Within PBE+D3(BJ), monoclinic InSe (+3.6% biaxial strain in the (001) plane) is found to have a volume of 26.0 Å³/atom. Within LDA, C3Si5 (Cm) (at 8 GPa) is found to have a volume of 11.1 Å³/atom. Within r2SCAN, MoTiS₄ (Cmmm) (on the lattice of MoZrS4) is found to have an electronic density of states near the Fermi level (within about 0.2 eV) of 0.814 states/eV per atom. Within RPBE+D3, InB₃As₄ (P-43m) is found to have a formation energy from the elements of 0.24 eV per atom.